hydroxyl-covered monoclinic HfO2(-111) with OH densities of 2.3 nm⁻² (terminal) and 2.3 nm⁻² (bridging), C atom (in C10H14IrO4; bonded to H and 2 C; one of 2 alike) of the adsorbed product of the step O-H* + Ir(acac)3 → O-Ir(acac)2* + Hacac, coverage = 0.76/nm2 by r²SCAN ΔSCF on r²SCAN+rVV10 geometries (remark: its lab check passed, but had no case like this; the product may have lower forms) -> C 1s core-level binding energy (CLBE, from the surface's pre-adsorption vacuum level, aligned to one measured peak) 289.35 eV